* SrCaAg2 (Amm2): r²SCAN volume per atom 29.2 Å3/atom
* InAlTe2 (I4/mcm): r²SCAN volume per atom 31.3 Å3/atom
* ErCsTe2 (R-3m, #166): MACE-MPA-0 (machine-learned potential) (remark: not the ground state) formation energy from the elements -1.40 eV atom⁻¹
* Ga4V2Hf (I4/mmm, #139): SG4 electronic density of states near the Fermi level (within about 0.2 eV) 0.360 states/eV per atom
* ordered Sc0.5In0.5N (I4_1/amd, #141), under biaxial strain of -0.75% in the (001) plane: MGGAC calculated Eg (direct) 2.507 eV
* KLiSeO4 (F-43m): DSH calculated Eg (direct) 9.139 eV
* Al3TaNi2 (Cmmm, #65), keeping the Ti2TaAl3 lattice: r²SCAN average nearest-neighbor distance 2.787 Å, average distance from the Ni site to its 12 nearest neighbors 2.830 Å
* SnFeSi (I4/mmm, #139): HSE06 (remark: doubtful) polycrystalline transverse sound velocity 2.611 km s⁻¹, Debye temperature from elastic constants 337.1 K
* ordered Bi2Te2Se0.5S0.5 (P2/m, #10): r²SCAN+D3(BJ) crystal density 7.468 g/cc, average nearest-neighbor distance 3.031 Å, unit-cell edge length a 7.410 Å, b lattice parameter 4.277 Å, c lattice constant 10.52 Å, β (conventional cell) 103.6 °
* θ-aluminium oxide (C2/m, #12), uniaxial strain ∥ [010]: -1.5%, transverse dimensions constant: MS-B86bl E_strain 2.977 meV atom⁻¹, uniaxial stress (tension positive) -6.248 GPa
* alpha-germanium monotelluride (R3m, #160), uniaxial [11-20] strain of +1%: GGA-PBEsol calculated VBM–CBM gap 0.30 eV; vs observed: unstrained GeTe (R3m): optical gap 0.8 eV (crystalline, approximate absorption edge, probably Burstein-shifted above the true gap)
* TiNbGe (I4/mmm, #139): GGA-PBEsol lowest zone-center optical phonon frequency (negative if imaginary) 108.2 cm^-1
* Mo2W (P-1, #2): r²SCAN+SOC electronic density of states near the Fermi level (within about 0.2 eV) 0.504 states/eV per atom
* InAl2NSb2 (Cm): r²SCAN electronic density of states near the Fermi level (within about 0.2 eV) 0.224 states/eV per atom
* C40 tantalum digermanide: HSE06 calculated VBM–CBM gap 0.00 eV; vs observed: band gap 0 eV (C40, a metal, no gap)
* VCr3 (Fm-3m): r²SCAN+rVV10 volume per atom 11.6 Å3/atom
* CaIn2GaAl (I-4m2): r²SCAN electronic density of states near the Fermi level (within about 0.2 eV) 0.222 states/eV per atom, direction-averaged Drude plasma frequency 4.376 eV, unscreened plasma energy in the basal plane 5.078 eV, ωp ∥ c 2.421 eV, orientationally averaged ρλ figure of merit 24.00 10⁻¹⁶ Ω m², ab-plane ρ × λ 18.25 10⁻¹⁶ Ω m²
* GaCd3In2Zn2Sr2 (C2, #5): HSE06 calculated VBM–CBM gap 0.00 eV
* SrSe3 (P-42_1m, #113): GGA-PBEsol shear modulus (VRH average) 26.51 GPa, modulus of elasticity (Hill average) 65.37 GPa, C11 69.56 GPa, C12 39.79 GPa, C13 19.67 GPa
* A15 V3Sb: GGA-PBEsol lowest zone-center optical phonon frequency (negative if imaginary) 110.7 cm^-1
* AuPtTi (P4/nmm, #129): N12 electronic density of states near the Fermi level (within about 0.2 eV) 0.461 states/eV per atom
* GaCl2I (C2/m, #12): DD-RSH-CAM calculated VBM–CBM gap 5.96 eV
* Ta4CN3 (Pmm2, #25): HSE06 (remark: doubtful: it includes the strain energy of another functional's geometry) formation energy from the elements -1.05 eV atom⁻¹
* Co6GaTi2Sc3 (Immm, #71): r²SCAN (remark: doubtful) electronic density of states near the Fermi level (within about 0.4 eV) 0.439 states/eV per atom, spin polarization near the Fermi level 28.01 %, highest zone-center phonon frequency of the computed cell 324.8 cm^-1, highest spin moment of any atom 1.072 Bohr magnetons, ScTiCo2–ScGaCo2 mixing energy (Fm-3m endmembers as reference) 7.090 meV atom⁻¹